Calculated properties

crystal, symmetry, system, theory, remark, result
cadmium copper oxide (CdCuO2), P4/mmm, -, PBE, -, volumetric mass density 7.253 g cm⁻³; mean nearest-neighbour (NN) spacing 2.278 Å; unit-cell parameter a 3.233 Å; cell parameter along the c axis 4.556 Å; mean Cu-site bond distance (CN = 6) 2.283 Å
CoNi, P63/mmc, on the lattice of CoCu, r²SCAN, -, mean nearest-neighbour (NN) spacing 2.475 Å; mean Ni-site bond distance (CN = 12) 2.517 Å
indium niobate, I-4m2, P = 15 GPa, rSCAN, doubtful: it includes the strain energy of another functional's geometry, relative enthalpy ΔH vs. the Cmmm polymorph 168.0 meV per atom
magnesium mercury zinc telluride (MgHgZnTe3), P3m1, -4.5% (0001) biaxial strain, PBE0@PBE, -, theoretical band-gap energy 1.68 eV